r2SCAN+rVV10 predicts that tetragonal Sr₇Sb₃O₂ [I4/mmm, No. 139] has a distance between the nearest strontium and oxygen atoms of 2.50 Å and a distance between the nearest strontium and antimony atoms of 3.32 Å.
r2SCAN+rVV10 predicts that tetragonal Rb₄Sn₃Cl₁₀ [I4/mmm, No. 139] has a hole effective mass in the ab plane of 0.12 m0.
r²SCAN predicts that monoclinic Ni₅Rh₄Cu [C2/m, No. 12] has a density of electronic states at ε_F of 1.05 per eV per atom.
r²SCAN predicts that tetragonal LaY₂InN [P4/mmm, No. 123] has a La 5d partial density of states at the Fermi level per eV per La atom of 0.61, a La 4f partial density of states at the Fermi level per eV per La atom of 0.052, an Y 4d partial density of states at the Fermi level per eV per Y atom of 0.64, an In 5s partial density of states at the Fermi level per eV per In atom of 0.003, an In 5p partial density of states at the Fermi level per eV per In atom of 0.015 and a N 2p partial density of states at the Fermi level per eV per N atom of 0.032.